With r2SCAN+D4, we obtain for the (010) surface of In2AlP2Sb (Imm2) (10.7 Å film) an ionization potential of 4.81 eV.
With PBEsol, we obtain for the (110) facet of orthorhombic ZrTiGe2Si2 (#22) (4.4 Å film) a work function of 3.84 eV.
With PBEsol, we obtain for the (001) facet of monoclinic ordered Si0.5Ge0.5 (#12) (20.1 Å film, hydrogen-capped) a surface energy relative to the bulk and H2 molecules of 0.396 J/m².
With PBE, we obtain for the (11-20) facet of anti-CdCl2-type dicesium oxide (8.3 Å film) (remark: doubtful: it includes the strain energy of another functional's geometry) a surface energy of 0.14 J/m2.
With LDA, we obtain for a neutral S-on-W antisite defect (site 2 of 4) in monoclinic ordered WS1.25Te0.75 (#6) (24-atom cell) a net spin moment of the cell of 0.000 μB and a largest spin moment on one atom of 0.000 μB.
Calculations on Ta3NbC3 (Cm) with PBE yield a volume of 12.5 Å³/atom.
With r2SCAN, we obtain for tetragonal La2BiGaBr3 (#123) a volume of 34.0 Å³/atom.
With PBE, we obtain for ferroelectric orthorhombic hafnium(IV) oxide a calculated smallest direct gap of 4.583 eV. As measured, HfO2 (phase not stated) has a smallest direct gap of 5.9 eV.
With PET-MAD-S 1.6 (machine-learned potential), we obtain for trigonal Hg3Zn3Te5Se (#157) a formation energy of -0.39 eV/atom.
With PBEsol, we obtain for the (10-10) facet of rhombohedral Ba2SrPt3Sb3 (#155) (6.8 Å film) a density of states within about 0.2 eV of the Fermi level of 0.423 states/eV per atom.
With PBE+D3(BJ), we obtain for the (110) facet of rocksalt common salt (16.1 Å film) (remark: doubtful: it includes the strain energy of another functional's geometry) a surface energy of 0.49 J/m2. When NaCl (Fm-3m) is measured, the surface energy is 0.3 J/m² (single crystal).
With r2SCAN+rVV10, we obtain for a sheet of rhombohedral chromium silicon tritelluride (CrSiTe3) (#148) (2 layers) an ionization potential of 5.26 eV.
With optB86b-vdW, we obtain for NiPd3SiGe3 (Pm) (remark: doubtful: it includes the strain energy of another functional's geometry) an energy of mixing from Pd4SiGe3 and Ni4SiGe3 in the P21/m structure of 15.15 meV/atom.
With r2SCANh+D4, we obtain for tetragonal Ba3CaF4Cl4 (#107) a calculated widest gap near the Fermi level of 6.688 eV and a calculated gap between filled and empty levels of 6.688 eV.
Calculations on the (10-10) surface of MgNi2O3 (P-3m1) (10.3 Å film) with PBEsol yield a work function of 4.87 eV.
With PBE, we obtain for the (10-10) surface of ZrN (P63/mmc) (5.5 Å film) (remark: doubtful: it includes the strain energy of another functional's geometry) a surface energy of 1.43 J/m2.